Relaxed structures from a DFT study of these cases:
- tricarbonyl(trimethylenemethane)ruthenium adsorbed on a full inhibitor layer of (dimethylamino)trimethylsilane (bound by SiMe3(NMe2) + H* → SiC3H9* + C2H7N; 2.3 per nm²) on hydroxylated rutile SnO2(110), with 4.7 terminal OH and 4.7 bridging OH per nm²
- the reaction O-H* + Ru(tmm)(CO)3 → O-Ru(CO)3(tmm·H)* (Ru(tmm)(CO)3 = tricarbonyl(trimethylenemethane)ruthenium) at a full inhibitor layer of (dimethylamino)trimethylsilane (bound by SiMe3(NMe2) + H* → SiC3H9* + C2H7N; 2.3 per nm²) on hydroxylated rutile SnO2(110), with 4.7 terminal OH and 4.7 bridging OH per nm²
- the reaction Ru(tmm)(CO)3 → Ru(tmm)(CO)2* + CO (Ru(tmm)(CO)3 = tricarbonyl(trimethylenemethane)ruthenium) at a full inhibitor layer of (dimethylamino)trimethylsilane (bound by SiMe3(NMe2) + H* → SiC3H9* + C2H7N; 2.3 per nm²) on hydroxylated rutile SnO2(110), with 4.7 terminal OH and 4.7 bridging OH per nm²
- tricarbonyl(trimethylenemethane)ruthenium adsorbed on a full inhibitor layer of (dimethylamino)trimethylsilane (bound by SiMe3(NMe2) + H* → SiC3H9* + C2H7N; 2.3 per nm²), less one molecule per cell, on hydroxylated rutile SnO2(110), with 4.7 terminal OH and 4.7 bridging OH per nm²
- the reaction O-H* + Ru(tmm)(CO)3 → O-Ru(CO)3(tmm·H)* (Ru(tmm)(CO)3 = tricarbonyl(trimethylenemethane)ruthenium) at a full inhibitor layer of (dimethylamino)trimethylsilane (bound by SiMe3(NMe2) + H* → SiC3H9* + C2H7N; 2.3 per nm²), less one molecule per cell, on hydroxylated rutile SnO2(110), with 4.7 terminal OH and 4.7 bridging OH per nm²
- the reaction Ru(tmm)(CO)3 → Ru(tmm)(CO)2* + CO (Ru(tmm)(CO)3 = tricarbonyl(trimethylenemethane)ruthenium) at a full inhibitor layer of (dimethylamino)trimethylsilane (bound by SiMe3(NMe2) + H* → SiC3H9* + C2H7N; 2.3 per nm²), less one molecule per cell, on hydroxylated rutile SnO2(110), with 4.7 terminal OH and 4.7 bridging OH per nm²

They can include metastable forms and reference structures, such as a clean host or a free molecule. Learned potentials proposed many of the starting structures, and made any amorphous part.

A slab (C13H46O111RuSi2Sn48), relaxed in r2SCAN+rVV10 with the first 90 atoms held:
221
Lattice="11.7086 0 0 4.0184 10.9974 0 0 0 35" pbc="T T F"
H 0.828 0.143 6.003
H 3.453 1.976 6.006
H 6.062 3.806 6
H 8.692 5.643 6.003
H 11.317 7.475 6.007
H 13.927 9.304 6.001
O 2.922 1.295 6.444
O 5.537 3.125 6.444
O 8.164 4.962 6.444
O 10.786 6.794 6.445
O 13.402 8.622 6.445
O 4.319 10.459 6.444
H 6.565 1.755 6.693
H 9.187 3.588 6.692
H 11.807 5.422 6.694
H 2.718 7.256 6.695
H 5.341 9.089 6.694
H 7.963 10.921 6.693
O 7.095 1.01 7.107
O 9.716 2.843 7.107
O 12.337 4.676 7.109
O 3.249 6.51 7.108
O 5.871 8.343 7.108
O 8.492 10.176 7.108
O 9.669 0.12 8.24
O 12.29 1.953 8.241
O 3.202 3.786 8.242
O 5.824 5.619 8.24
O 8.445 7.452 8.241
O 11.066 9.284 8.242
Sn 2.659 1.777 8.392
Sn 5.279 3.61 8.392
Sn 7.901 5.443 8.391
Sn 10.522 7.275 8.392
Sn 13.143 9.109 8.392
Sn 4.056 10.942 8.392
Sn 8.5 1.793 8.464
Sn 11.122 3.626 8.466
Sn 2.034 5.459 8.466
Sn 4.655 7.292 8.465
Sn 7.277 9.125 8.466
Sn 9.898 10.958 8.466
O 4.719 1.633 8.638
O 7.339 3.466 8.635
O 9.961 5.299 8.638
O 12.582 7.132 8.639
O 3.494 8.965 8.635
O 6.116 10.798 8.637
O 7.262 0.776 9.745
O 9.883 2.609 9.745
O 12.504 4.442 9.746
O 3.417 6.274 9.745
O 6.038 8.107 9.745
O 8.659 9.94 9.746
O 11.658 0.071 10.449
O 2.571 1.904 10.45
O 5.192 3.738 10.449
O 7.813 5.571 10.449
O 10.434 7.403 10.45
O 13.055 9.236 10.45
Sn 1.314 0.911 11.747
O 5.114 1.058 11.712
Sn 3.936 2.744 11.747
O 7.735 2.891 11.712
Sn 6.556 4.577 11.747
O 10.356 4.724 11.713
Sn 9.178 6.41 11.747
O 12.977 6.557 11.713
Sn 11.799 8.243 11.747
O 3.89 8.39 11.713
Sn 14.42 10.076 11.748
O 6.511 10.223 11.714
Sn 7.173 0.905 11.802
Sn 9.794 2.737 11.802
Sn 12.415 4.57 11.802
Sn 3.328 6.403 11.802
Sn 5.949 8.236 11.802
Sn 8.57 10.069 11.802
O 9.226 0.759 11.857
O 11.847 2.592 11.857
O 2.76 4.425 11.857
O 5.381 6.258 11.858
O 8.002 8.091 11.858
O 10.623 9.924 11.857
O 2.657 1.782 13.054
O 5.278 3.615 13.054
O 7.899 5.448 13.054
O 10.52 7.281 13.055
O 13.141 9.114 13.055
O 4.054 10.947 13.054
O 9.744 2.81 13.849
O 12.361 4.64 13.849
O 3.278 6.475 13.845
O 5.9 8.31 13.849
O 8.52 10.142 13.849
O 7.121 0.975 13.85
O 9.642 0.165 15.044
O 12.262 1.998 15.041
O 3.174 3.83 15.042
O 5.798 5.666 15.044
O 8.418 7.495 15.042
O 11.037 9.33 15.045
Sn 11.695 0.02 15.099
Sn 2.606 1.853 15.1
Sn 5.228 3.686 15.096
Sn 7.85 5.519 15.101
Sn 13.707 5.511 15.149
Sn 10.47 7.352 15.101
Sn 13.09 9.185 15.099
Sn 5.84 0.012 15.162
O 4.664 1.699 15.189
Sn 8.468 1.847 15.155
O 7.288 3.533 15.193
Sn 11.084 3.677 15.161
O 9.909 5.364 15.193
O 12.529 7.198 15.192
Sn 4.621 7.347 15.153
O 3.441 9.031 15.186
Sn 7.246 9.179 15.157
O 6.064 10.864 15.196
O 3.368 6.34 16.443
O 7.211 0.855 16.45
O 9.832 2.68 16.462
O 12.454 4.516 16.453
O 5.989 8.187 16.452
O 8.608 10.005 16.463
O 5.146 3.81 17.148
O 11.61 0.149 17.154
O 2.507 1.987 17.157
O 7.763 5.651 17.16
O 10.381 7.476 17.159
O 12.996 9.32 17.152
O 5.044 1.113 18.22
O 3.826 8.452 18.216
O 7.697 2.962 18.282
O 10.301 4.782 18.266
O 12.93 6.622 18.262
O 6.477 10.291 18.299
Sn 1.281 0.96 18.439
Sn 3.903 2.795 18.424
Sn 6.523 4.628 18.431
Sn 9.146 6.46 18.442
Sn 11.767 8.294 18.431
Sn 14.385 10.128 18.43
Sn 7.113 0.984 18.496
Sn 9.746 2.803 18.534
Sn 12.365 4.644 18.505
Sn 3.277 6.479 18.497
Sn 5.892 8.311 18.503
Sn 8.523 10.137 18.54
O 9.19 0.8 18.665
O 11.823 2.633 18.679
O 2.737 4.472 18.666
O 5.354 6.299 18.652
O 7.971 8.132 18.682
O 10.598 9.966 18.667
O 2.683 1.761 19.799
O 5.311 3.572 19.779
O 7.923 5.412 19.801
O 10.562 7.24 19.793
O 13.169 9.077 19.79
O 4.092 10.897 19.783
H 3.212 1.029 20.221
H 5.845 2.797 20.168
H 8.444 4.675 20.222
H 11.101 6.499 20.208
H 13.7 8.338 20.21
H 4.622 10.119 20.172
O 6.731 1.458 20.42
O 3.066 7.008 20.444
O 5.507 8.775 20.424
O 9.508 3.262 20.474
O 12.126 5.134 20.45
O 8.327 10.645 20.481
H 6.102 0.803 20.763
H 4.891 8.124 20.797
H 11.58 4.467 20.889
H 2.657 6.31 20.977
H 8.643 0.328 21.471
H 7.4 7.782 21.616
H 10.39 0.344 21.765
H 4.295 4.67 21.819
H 9.163 7.813 21.818
H 2.579 4.013 21.9
Si 9.469 2.62 22.002
Si 8.229 10.086 22.046
C 9.433 0.763 22.081
C 8.219 8.23 22.177
H 11.922 2.757 22.344
H 5.804 10.576 22.286
H 7.073 3.109 22.381
C 3.455 4.368 22.433
H 10.668 10.31 22.549
H 2.776 0.979 22.747
H 8.081 4.497 22.83
C 6.718 10.886 22.796
C 11.043 3.142 22.873
C 8.009 3.405 22.859
H 5.793 0.797 22.996
H 11.143 4.224 22.984
C 9.738 10.703 22.97
H 9.263 0.458 23.119
O 11.952 6.764 23.162
H 8.111 7.946 23.229
O 4.546 8.236 23.182
C 12.968 6.379 23.525
C 3.938 7.324 23.512
C 3.714 3.87 23.749
H 6.615 10.613 23.849
H 11.062 2.711 23.879
H 7.956 3.105 23.909
H 5.659 4.827 23.861
H 9.686 10.36 24.008
H 1.659 3.253 24.071
Ru 2.984 5.785 24.118
C 4.797 4.506 24.433
C 2.557 3.621 24.548
H 4.98 4.253 25.47
H 2.692 3.354 25.589
C 2.797 6.376 25.926
O 2.695 6.689 27.022

A slab (C6H40O108Si2Sn48), relaxed in r2SCAN+rVV10 with the first 90 atoms held:
204
Lattice="11.7086 0 0 4.0184 10.9974 0 0 0 32.5" pbc="T T F"
H 0.828 0.143 6.004
H 3.453 1.976 6.006
H 6.062 3.806 6
H 8.692 5.643 6.003
H 11.317 7.475 6.007
H 13.927 9.304 6.001
O 2.922 1.295 6.444
O 5.537 3.125 6.444
O 8.164 4.962 6.444
O 10.786 6.794 6.445
O 13.402 8.622 6.445
O 4.319 10.459 6.444
H 6.565 1.755 6.693
H 9.187 3.588 6.692
H 11.807 5.422 6.694
H 2.718 7.256 6.695
H 5.341 9.089 6.694
H 7.963 10.921 6.693
O 7.095 1.01 7.107
O 9.716 2.843 7.107
O 12.337 4.676 7.109
O 3.249 6.51 7.108
O 5.871 8.343 7.108
O 8.492 10.176 7.108
O 9.669 0.12 8.24
O 12.29 1.953 8.241
O 3.202 3.786 8.242
O 5.824 5.619 8.24
O 8.445 7.452 8.241
O 11.066 9.284 8.242
Sn 2.659 1.777 8.392
Sn 5.279 3.61 8.392
Sn 7.901 5.443 8.391
Sn 10.522 7.275 8.392
Sn 13.143 9.109 8.392
Sn 4.056 10.942 8.392
Sn 8.5 1.793 8.464
Sn 11.122 3.626 8.466
Sn 2.034 5.459 8.466
Sn 4.655 7.292 8.465
Sn 7.277 9.125 8.466
Sn 9.898 10.958 8.466
O 4.719 1.633 8.638
O 7.339 3.466 8.635
O 9.961 5.299 8.638
O 12.582 7.132 8.639
O 3.494 8.965 8.635
O 6.116 10.798 8.637
O 7.262 0.776 9.745
O 9.883 2.609 9.745
O 12.504 4.442 9.746
O 3.417 6.274 9.745
O 6.038 8.107 9.745
O 8.659 9.94 9.746
O 11.658 0.071 10.449
O 2.571 1.904 10.45
O 5.192 3.738 10.449
O 7.813 5.571 10.449
O 10.434 7.403 10.45
O 13.055 9.236 10.45
Sn 1.314 0.911 11.747
O 5.114 1.058 11.712
Sn 3.936 2.744 11.747
O 7.735 2.891 11.712
Sn 6.556 4.577 11.747
O 10.356 4.724 11.713
Sn 9.178 6.41 11.747
O 12.977 6.557 11.713
Sn 11.799 8.243 11.747
O 3.89 8.39 11.713
Sn 14.42 10.076 11.748
O 6.511 10.223 11.714
Sn 7.173 0.905 11.802
Sn 9.794 2.737 11.802
Sn 12.415 4.57 11.802
Sn 3.328 6.403 11.802
Sn 5.949 8.236 11.802
Sn 8.57 10.069 11.803
O 9.226 0.759 11.857
O 11.847 2.592 11.857
O 2.76 4.425 11.858
O 5.381 6.258 11.858
O 8.002 8.091 11.858
O 10.623 9.924 11.857
O 2.657 1.782 13.054
O 5.278 3.615 13.054
O 7.899 5.448 13.054
O 10.52 7.281 13.055
O 13.141 9.114 13.055
O 4.054 10.947 13.054
O 9.743 2.81 13.85
O 12.361 4.64 13.848
O 3.278 6.477 13.844
O 5.901 8.311 13.849
O 7.122 0.975 13.852
O 8.52 10.142 13.85
O 9.643 0.166 15.045
O 12.262 1.998 15.042
O 3.175 3.83 15.044
O 5.798 5.666 15.044
O 8.417 7.495 15.043
O 11.037 9.33 15.047
Sn 11.695 0.02 15.099
Sn 2.606 1.853 15.1
Sn 5.229 3.686 15.097
Sn 7.85 5.518 15.102
Sn 13.707 5.511 15.145
Sn 10.469 7.352 15.099
Sn 13.091 9.186 15.097
Sn 5.84 0.013 15.163
O 4.664 1.699 15.189
Sn 8.468 1.847 15.158
O 7.289 3.533 15.193
Sn 11.082 3.676 15.16
O 9.908 5.365 15.193
O 12.529 7.198 15.19
Sn 4.622 7.347 15.152
O 3.442 9.031 15.187
Sn 7.246 9.179 15.158
O 6.064 10.864 15.197
O 12.455 4.512 16.447
O 3.369 6.34 16.439
O 7.211 0.856 16.454
O 9.832 2.681 16.466
O 5.988 8.189 16.454
O 8.606 10.007 16.464
O 12.996 9.325 17.15
O 11.611 0.15 17.156
O 2.509 1.981 17.158
O 5.15 3.807 17.15
O 7.761 5.648 17.161
O 10.376 7.48 17.155
O 5.046 1.112 18.227
O 12.928 6.625 18.238
O 3.825 8.452 18.222
O 7.698 2.963 18.29
O 10.307 4.785 18.263
O 6.473 10.287 18.314
Sn 1.281 0.961 18.441
Sn 3.904 2.795 18.425
Sn 6.521 4.628 18.439
Sn 9.145 6.46 18.438
Sn 11.767 8.295 18.424
Sn 14.383 10.129 18.43
Sn 7.115 0.986 18.502
Sn 9.747 2.808 18.541
Sn 12.367 4.647 18.496
Sn 3.275 6.477 18.489
Sn 5.89 8.308 18.508
Sn 8.523 10.136 18.539
O 2.734 4.469 18.648
O 5.35 6.299 18.649
O 9.193 0.803 18.672
O 11.826 2.637 18.688
O 7.97 8.132 18.684
O 10.598 9.966 18.669
O 2.686 1.756 19.799
O 5.302 3.575 19.785
O 7.927 5.415 19.8
O 10.566 7.237 19.785
O 13.169 9.074 19.787
O 4.091 10.894 19.786
H 3.216 1.022 20.215
H 5.838 2.806 20.177
H 8.451 4.677 20.221
H 11.111 6.49 20.187
H 13.702 8.329 20.197
H 4.612 10.117 20.179
O 6.738 1.456 20.427
O 12.16 5.189 20.437
O 3.025 6.969 20.441
O 5.491 8.736 20.441
O 9.515 3.289 20.475
O 8.321 10.639 20.483
H 6.109 0.802 20.769
H 4.872 8.071 20.785
H 11.705 4.502 20.94
H 2.495 6.291 20.883
H 8.685 0.415 21.523
H 7.486 7.741 21.577
H 10.437 0.403 21.784
H 9.242 7.822 21.791
Si 9.535 2.691 22.021
Si 8.241 10.062 22.042
C 9.493 0.835 22.12
C 8.286 8.207 22.151
H 12.009 2.883 22.313
H 5.801 10.38 22.337
H 7.146 3.159 22.437
H 10.67 10.362 22.553
H 2.662 0.873 22.717
H 8.137 4.566 22.849
C 6.699 10.781 22.81
C 11.125 3.241 22.852
C 8.086 3.475 22.895
H 5.748 0.817 22.999
H 11.204 4.325 22.974
C 9.726 10.722 22.973
H 9.338 0.534 23.161
H 8.175 7.904 23.197
H 11.177 2.806 23.854
H 8.058 3.189 23.95
H 6.652 10.545 23.876
H 9.682 10.377 24.01

A slab (C13H46O111RuSi2Sn48), relaxed in r2SCAN+rVV10 with the first 90 atoms held:
221
Lattice="11.7086 0 0 4.0184 10.9974 0 0 0 35" pbc="T T F"
H 0.828 0.143 6.003
H 3.453 1.976 6.006
H 6.062 3.806 6
H 8.692 5.643 6.003
H 11.317 7.475 6.007
H 13.927 9.304 6.001
O 2.922 1.295 6.444
O 5.537 3.125 6.444
O 8.164 4.962 6.444
O 10.786 6.794 6.445
O 13.402 8.622 6.445
O 4.319 10.459 6.444
H 6.565 1.755 6.693
H 9.187 3.588 6.692
H 11.807 5.422 6.694
H 2.718 7.256 6.695
H 5.341 9.089 6.694
H 7.963 10.921 6.693
O 7.095 1.01 7.107
O 9.716 2.843 7.107
O 12.337 4.676 7.109
O 3.249 6.51 7.108
O 5.871 8.343 7.108
O 8.492 10.176 7.108
O 9.669 0.12 8.24
O 12.29 1.953 8.241
O 3.202 3.786 8.242
O 5.824 5.619 8.24
O 8.445 7.452 8.241
O 11.066 9.284 8.242
Sn 2.659 1.777 8.392
Sn 5.279 3.61 8.392
Sn 7.901 5.443 8.391
Sn 10.522 7.275 8.392
Sn 13.143 9.109 8.392
Sn 4.056 10.942 8.392
Sn 8.5 1.793 8.464
Sn 11.122 3.626 8.466
Sn 2.034 5.459 8.466
Sn 4.655 7.292 8.465
Sn 7.277 9.125 8.466
Sn 9.898 10.958 8.466
O 4.719 1.633 8.638
O 7.339 3.466 8.635
O 9.961 5.299 8.638
O 12.582 7.132 8.639
O 3.494 8.965 8.635
O 6.116 10.798 8.637
O 7.262 0.776 9.745
O 9.883 2.609 9.745
O 12.504 4.442 9.746
O 3.417 6.274 9.745
O 6.038 8.107 9.745
O 8.659 9.94 9.746
O 11.658 0.071 10.449
O 2.571 1.904 10.45
O 5.192 3.738 10.449
O 7.813 5.571 10.449
O 10.434 7.403 10.45
O 13.055 9.236 10.45
Sn 1.314 0.911 11.747
O 5.114 1.058 11.712
Sn 3.936 2.744 11.747
O 7.735 2.891 11.712
Sn 6.556 4.577 11.747
O 10.356 4.724 11.713
Sn 9.178 6.41 11.747
O 12.977 6.557 11.713
Sn 11.799 8.243 11.747
O 3.89 8.39 11.713
Sn 14.42 10.076 11.748
O 6.511 10.223 11.714
Sn 7.173 0.905 11.802
Sn 9.794 2.737 11.802
Sn 12.415 4.57 11.802
Sn 3.328 6.403 11.802
Sn 5.949 8.236 11.802
Sn 8.57 10.069 11.802
O 9.226 0.759 11.857
O 11.847 2.592 11.857
O 2.76 4.425 11.857
O 5.381 6.258 11.858
O 8.002 8.091 11.858
O 10.623 9.924 11.857
O 2.657 1.782 13.054
O 5.278 3.615 13.054
O 7.899 5.448 13.054
O 10.52 7.281 13.055
O 13.141 9.114 13.055
O 4.054 10.947 13.054
O 9.741 2.808 13.848
O 12.361 4.642 13.846
O 3.277 6.478 13.843
O 7.122 0.973 13.853
O 5.902 8.312 13.85
O 8.522 10.141 13.852
O 9.644 0.165 15.046
O 12.261 1.996 15.04
O 3.175 3.832 15.041
O 5.799 5.667 15.04
O 8.415 7.495 15.045
Sn 11.696 0.019 15.099
Sn 2.607 1.853 15.097
Sn 5.229 3.687 15.098
Sn 7.849 5.518 15.104
Sn 13.708 5.512 15.146
Sn 4.623 7.347 15.147
Sn 10.468 7.351 15.099
Sn 13.09 9.186 15.097
O 11.037 9.329 15.051
Sn 5.84 0.013 15.168
O 4.665 1.701 15.186
Sn 8.467 1.847 15.161
O 7.289 3.534 15.192
Sn 11.081 3.674 15.153
O 9.906 5.364 15.193
O 12.529 7.198 15.189
O 3.441 9.03 15.191
Sn 7.247 9.181 15.162
O 6.064 10.863 15.194
O 12.449 4.516 16.439
O 3.372 6.347 16.44
O 7.214 0.853 16.455
O 9.835 2.683 16.465
O 5.979 8.19 16.458
O 8.605 10.008 16.47
O 2.512 1.978 17.148
O 5.15 3.818 17.149
O 11.615 0.136 17.157
O 7.754 5.656 17.168
O 10.375 7.474 17.154
O 13.003 9.319 17.153
O 5.05 1.117 18.209
O 12.931 6.628 18.233
O 7.702 2.965 18.272
O 10.31 4.788 18.278
O 3.819 8.438 18.281
O 6.475 10.286 18.312
Sn 1.285 0.96 18.432
Sn 3.908 2.792 18.421
Sn 6.523 4.624 18.448
Sn 9.144 6.46 18.444
Sn 11.762 8.296 18.418
Sn 14.382 10.128 18.434
Sn 7.115 0.991 18.506
Sn 9.747 2.805 18.541
Sn 12.365 4.641 18.482
Sn 3.281 6.46 18.493
Sn 5.899 8.307 18.506
O 2.73 4.459 18.614
Sn 8.524 10.147 18.555
O 9.193 0.798 18.661
O 11.828 2.638 18.678
O 5.347 6.3 18.683
O 7.975 8.136 18.685
O 10.599 9.969 18.665
O 2.67 1.769 19.779
O 5.303 3.579 19.777
O 7.93 5.411 19.809
O 10.556 7.254 19.785
O 13.153 9.086 19.793
O 4.093 10.898 19.782
H 3.202 1.062 20.237
H 5.835 2.814 20.187
H 8.447 4.675 20.241
H 11.083 6.523 20.218
H 13.658 8.363 20.247
H 4.615 10.131 20.18
O 6.741 1.479 20.423
O 12.222 5.242 20.416
O 5.547 8.756 20.439
O 9.495 3.243 20.472
O 2.851 6.778 20.483
O 8.34 10.703 20.484
H 13.744 6.234 20.593
H 6.102 0.839 20.775
H 5.004 8.068 20.849
H 12.001 4.546 21.049
H 8.613 0.384 21.535
H 8.001 7.801 21.454
H 10.374 0.241 21.691
Si 9.665 2.594 21.99
H 12.162 2.661 21.951
H 6.124 6.892 21.968
C 9.486 0.743 22.078
H 9.62 8.14 22.07
Si 8.262 10.193 22.071
H 5.79 10.511 22.134
C 8.558 8.361 22.205
O 3.547 3.094 22.295
C 3.437 4.243 22.323
C 11.377 2.995 22.64
H 7.369 3.187 22.646
Ru 3.425 6.094 22.631
C 5.662 6.272 22.726
H 4.553 8.753 22.754
C 6.633 10.772 22.774
H 10.612 10.773 22.77
H 2.626 0.859 22.905
H 5.508 1.168 22.942
H 11.514 4.055 22.868
H 6.163 5.332 22.92
C 5.579 0.081 23.038
C 8.364 3.442 23.021
H 8.477 4.53 22.988
H 9.376 0.453 23.128
C 13.339 6.262 23.169
H 8.264 7.992 23.191
C 4.169 8.047 23.48
H 11.552 2.459 23.577
O 12.275 6.355 23.608
C 4.936 6.884 23.791
H 6.455 10.319 23.753
H 8.416 3.135 24.068
H 9.458 10.846 24.099
H 3.531 8.468 24.247
C 4.233 5.935 24.619
H 4.709 4.985 24.832
O 11.893 9.076 25.241
C 10.856 8.636 25.26
H 3.579 6.312 25.396

A slab (C12H46O110RuSi2Sn48), relaxed in r2SCAN+rVV10 with the first 90 atoms held:
219
Lattice="11.7086 0 0 4.0184 10.9974 0 0 0 35" pbc="T T F"
H 0.828 0.143 6.003
H 3.453 1.976 6.006
H 6.062 3.806 6
H 8.692 5.643 6.003
H 11.317 7.475 6.007
H 13.927 9.304 6.001
O 2.922 1.295 6.444
O 5.537 3.125 6.444
O 8.164 4.962 6.444
O 10.786 6.794 6.445
O 13.402 8.622 6.445
O 4.319 10.459 6.444
H 6.565 1.755 6.693
H 9.187 3.588 6.692
H 11.807 5.422 6.694
H 2.718 7.256 6.695
H 5.341 9.089 6.694
H 7.963 10.921 6.693
O 7.095 1.01 7.107
O 9.716 2.843 7.107
O 12.337 4.676 7.109
O 3.249 6.51 7.108
O 5.871 8.343 7.108
O 8.492 10.176 7.108
O 9.669 0.12 8.24
O 12.29 1.953 8.241
O 3.202 3.786 8.242
O 5.824 5.619 8.24
O 8.445 7.452 8.241
O 11.066 9.284 8.242
Sn 2.659 1.777 8.392
Sn 5.279 3.61 8.392
Sn 7.901 5.443 8.391
Sn 10.522 7.275 8.392
Sn 13.143 9.109 8.392
Sn 4.056 10.942 8.392
Sn 8.5 1.793 8.464
Sn 11.122 3.626 8.466
Sn 2.034 5.459 8.466
Sn 4.655 7.292 8.465
Sn 7.277 9.125 8.466
Sn 9.898 10.958 8.466
O 4.719 1.633 8.638
O 7.339 3.466 8.635
O 9.961 5.299 8.638
O 12.582 7.132 8.639
O 3.494 8.965 8.635
O 6.116 10.798 8.637
O 7.262 0.776 9.745
O 9.883 2.609 9.745
O 12.504 4.442 9.746
O 3.417 6.274 9.745
O 6.038 8.107 9.745
O 8.659 9.94 9.746
O 11.658 0.071 10.449
O 2.571 1.904 10.45
O 5.192 3.738 10.449
O 7.813 5.571 10.449
O 10.434 7.403 10.45
O 13.055 9.236 10.45
Sn 1.314 0.911 11.747
O 5.114 1.058 11.712
Sn 3.936 2.744 11.747
O 7.735 2.891 11.712
Sn 6.556 4.577 11.747
O 10.356 4.724 11.713
Sn 9.178 6.41 11.747
O 12.977 6.557 11.713
Sn 11.799 8.243 11.747
O 3.89 8.39 11.713
Sn 14.42 10.076 11.748
O 6.511 10.223 11.714
Sn 7.173 0.905 11.802
Sn 9.794 2.737 11.802
Sn 12.415 4.57 11.802
Sn 3.328 6.403 11.802
Sn 5.949 8.236 11.802
Sn 8.57 10.069 11.802
O 9.226 0.759 11.857
O 11.847 2.592 11.857
O 2.76 4.425 11.857
O 5.381 6.258 11.858
O 8.002 8.091 11.858
O 10.623 9.924 11.857
O 2.657 1.782 13.054
O 5.278 3.615 13.054
O 7.899 5.448 13.054
O 10.52 7.281 13.055
O 13.141 9.114 13.055
O 4.054 10.947 13.054
O 9.741 2.808 13.848
O 12.361 4.642 13.846
O 3.277 6.478 13.843
O 7.123 0.974 13.852
O 5.902 8.312 13.85
O 8.522 10.141 13.851
O 9.644 0.166 15.045
O 12.261 1.996 15.04
O 3.175 3.832 15.042
O 5.798 5.667 15.04
O 8.415 7.495 15.045
Sn 11.696 0.019 15.099
Sn 2.607 1.853 15.098
Sn 5.229 3.687 15.099
Sn 7.849 5.518 15.104
Sn 13.708 5.513 15.146
Sn 4.622 7.347 15.147
Sn 10.468 7.351 15.098
Sn 13.091 9.186 15.097
O 11.038 9.329 15.05
Sn 5.84 0.013 15.168
O 4.665 1.701 15.187
Sn 8.467 1.847 15.161
O 7.289 3.534 15.192
Sn 11.081 3.675 15.153
O 9.906 5.364 15.193
O 12.529 7.198 15.188
O 3.442 9.03 15.19
Sn 7.247 9.181 15.162
O 6.064 10.863 15.194
O 12.45 4.514 16.439
O 3.372 6.347 16.441
O 7.213 0.854 16.455
O 9.835 2.683 16.465
O 5.979 8.189 16.457
O 8.605 10.008 16.469
O 2.512 1.979 17.15
O 11.615 0.137 17.157
O 5.149 3.818 17.15
O 7.753 5.654 17.167
O 10.375 7.475 17.153
O 13.004 9.32 17.152
O 5.051 1.117 18.212
O 12.93 6.628 18.228
O 7.701 2.965 18.274
O 10.31 4.789 18.275
O 3.82 8.439 18.281
O 6.475 10.286 18.31
Sn 1.285 0.96 18.433
Sn 3.907 2.792 18.424
Sn 6.522 4.624 18.449
Sn 9.143 6.46 18.442
Sn 11.763 8.297 18.416
Sn 14.382 10.129 18.435
Sn 7.115 0.99 18.507
Sn 9.747 2.806 18.541
Sn 12.364 4.642 18.481
Sn 3.28 6.461 18.493
Sn 5.898 8.308 18.506
O 2.73 4.46 18.617
Sn 8.524 10.146 18.552
O 9.194 0.8 18.662
O 11.828 2.638 18.68
O 5.346 6.3 18.685
O 7.974 8.135 18.68
O 10.6 9.969 18.662
O 2.672 1.765 19.78
O 5.302 3.578 19.781
O 7.93 5.412 19.808
O 10.555 7.255 19.782
O 13.151 9.088 19.792
O 4.094 10.897 19.783
H 3.202 1.057 20.239
H 5.835 2.814 20.189
H 8.448 4.676 20.238
H 11.082 6.525 20.216
H 13.656 8.363 20.244
H 4.616 10.13 20.182
O 6.747 1.478 20.425
O 12.221 5.247 20.414
O 5.548 8.757 20.44
O 9.498 3.253 20.471
O 2.838 6.79 20.48
O 8.342 10.688 20.483
H 13.735 6.241 20.587
H 6.118 0.833 20.785
H 5.004 8.07 20.851
H 12.003 4.553 21.05
H 7.941 7.777 21.399
H 8.653 0.393 21.531
H 10.413 0.277 21.717
Si 9.659 2.62 21.996
H 12.156 2.719 22
H 6.102 6.823 21.975
C 9.511 0.766 22.088
H 9.557 8.048 22.059
Si 8.274 10.149 22.061
C 8.501 8.306 22.169
H 5.817 10.548 22.158
O 3.416 3.14 22.311
C 3.332 4.291 22.346
H 7.345 3.177 22.621
Ru 3.377 6.142 22.645
C 11.354 3.057 22.667
C 5.616 6.23 22.74
H 4.616 8.758 22.744
H 10.658 10.645 22.67
C 6.675 10.776 22.791
H 2.704 0.861 22.929
H 11.475 4.124 22.875
H 6.078 5.272 22.944
H 5.599 1.045 23.002
C 8.331 3.452 23.005
H 8.426 4.541 22.963
C 9.668 10.951 23.018
H 9.386 0.477 23.137
H 8.165 7.936 23.141
C 13.293 6.389 23.172
C 4.2 8.075 23.474
H 11.52 2.543 23.618
O 12.232 6.535 23.6
C 4.916 6.884 23.799
H 6.491 10.323 23.769
H 8.377 3.156 24.056
H 9.589 10.641 24.065
H 3.579 8.53 24.236
C 4.174 5.976 24.637
H 4.608 5.009 24.864
H 3.534 6.39 25.408
